wurtzite CdTe by AM05 => wavenumber of the lowest-lying optical phonon at the Brillouin zone centre (negative if imaginary) 29.16 1/cm